First-principles data

La$_2$Cu$_4$AlSn$_3$ (#115), neutral antisite aluminum on the lanthanum sublattice, 30-atom host supercell, chemical potentials taken from the elemental phases; PBEsol; formation energy 3.82 eV
ZrPd$_{14}$Sn (#123), neutral palladium monovacancy (site 3 of 5), 32-atom host supercell, chemical potentials taken from the elemental phases; HSE06 (remark: doubtful: it includes the strain energy of another functional's geometry); formation energy 1.63 eV
SnGeSi$_{12}$ (#160), neutral oxygen interstitial, 56-atom host supercell, chemical potentials taken from the elemental phases; MS-PBEl (remark: doubtful: it includes the strain energy of another functional's geometry); formation energy -2.44 eV
PbGeP$_2$O$_8$ (#15), neutral antisite phosphorus on the germanium sublattice, 48-atom host supercell, chemical potentials taken from the elemental phases; r2SCAN+rVV10 (remark: doubtful: it includes the strain energy of another functional's geometry); formation energy 3.07 eV
Ni$_3$N (#182), neutral nickel monovacancy, supercell size: 24 atoms, chemical potential limit: N-rich; PET-OMat-S (machine-learned potential); formation energy 0.85 eV
TaCuGe (#62), neutral germanium monovacancy, 24-atom host supercell, chemical potentials taken from the elemental phases; r2SCAN; formation energy 2.04 eV
Zr2TaSe6, neutral Ta vacancy in a sheet, 36-atom cell, from the pure elements; r2SCAN; formation energy 3.61 eV
Ca$_6$As$_3$O$_2$ (#139), neutral interstitial calcium, 33-atom host supercell, chemical potentials taken from the elemental phases; r2SCAN; formation energy -1.70 eV
Al5P2AsSb2 (Cm), neutral P vacancy (site 1 of 2), 30-atom cell, from the pure elements; r2SCAN+D3(BJ) (remark: doubtful: it includes the strain energy of another functional's geometry); formation energy 4.27 eV
Cs$_2$KCrBr$_6$ (#225), neutral fluorine interstitial, 30-atom host supercell, chemical potentials taken from the elemental phases; r2SCAN; formation energy -1.48 eV
Mg$_3$Y$_3$IrPt$_2$ (#157), neutral nitrogen interstitial, 27-atom host supercell, chemical potentials taken from the elemental phases; r2SCAN; formation energy -1.36 eV
Y$_4$RuIr$_2$ (#166), neutral antisite yttrium on the ruthenium sublattice, 28-atom host supercell, chemical potentials taken from the elemental phases; MACE-MPA-0 (machine-learned potential); formation energy 1.81 eV
NbCrNi$_{14}$ (#123), neutral antisite niobium on the nickel sublattice (site 5 of 5), 32-atom host supercell, chemical potentials taken from the elemental phases; SevenNet-l3i5 (machine-learned potential); formation energy -0.18 eV
SrYPt$_2$P$_2$ (#164), neutral boron interstitial, 24-atom host supercell, chemical potentials taken from the elemental phases; LDA (remark: doubtful: it includes the strain energy of another functional's geometry); formation energy 1.41 eV
LuTaN$_2$O (#26), neutral nitrogen monovacancy (site 2 of 3), 40-atom host supercell, chemical potentials taken from the elemental phases; PET-OMAD-S (machine-learned potential); formation energy 2.42 eV
NaLiNb$_2$Se$_4$ (#164), neutral niobium monovacancy, 32-atom host supercell, chemical potentials taken from the elemental phases; SevenNet-l3i5 (machine-learned potential); formation energy 3.22 eV
V$_2$W (#194), neutral vanadium monovacancy (site 1 of 2), supercell size: 36 atoms, chemical potential limit: V-rich; HSE06 (remark: doubtful: it includes the strain energy of another functional's geometry); formation energy 2.48 eV
Ba3SrFe2O9 (P-3m1), neutral O vacancy (6-fold site), 45-atom cell, from the pure elements; PBEsol (remark: not the ground state); formation energy 1.28 eV
LaScNi2Ga2 (P-3m1), neutral Ga-on-Sc antisite, 24-atom cell, from the pure elements; MACE-MPA-0 (machine-learned potential); formation energy 1.03 eV
Au$_4$Ag$_5$InSn$_2$ (#156), neutral gold monovacancy (site 1 of 4), 48-atom host supercell, chemical potentials taken from the elemental phases; vdW-DF-cx (remark: doubtful: it includes the strain energy of another functional's geometry); formation energy 1.23 eV
Mg$_2$Ga (#155), neutral boron interstitial, supercell size: 24 atoms, chemical potential limit: Ga-rich; PET-OMAD-S (machine-learned potential); formation energy 0.97 eV
Ge4Si3C3 (Cm), neutral Ge vacancy (next to 1 Ge and 3 Si), 30-atom cell, from the pure elements; r2SCAN (remark: doubtful: the cell's symmetry or starting geometry may have kept it from a lower structure); formation energy -0.72 eV
Sr$_3$CaSn$_4$O$_{12}$ (#6), neutral oxygen monovacancy (site 3 of 8), 40-atom host supercell, chemical potentials taken from the elemental phases; vdW-DF2 (remark: doubtful: it includes the strain energy of another functional's geometry); formation energy 4.23 eV
MgCd$_2$Zn$_3$Se$_6$ (#8), neutral antisite zinc on the cadmium sublattice (site 1 of 2), 36-atom host supercell, chemical potentials taken from the elemental phases; HSE06 (remark: doubtful: it includes the strain energy of another functional's geometry); formation energy -0.27 eV